{"formula": "monoclinic Sr₂Sc₂O₂S₃", "sg": "C2/m", "xc": "DFT-r2SCAN", "d_avg (Sc site to first-shell neighbours) [Å]": 1.878}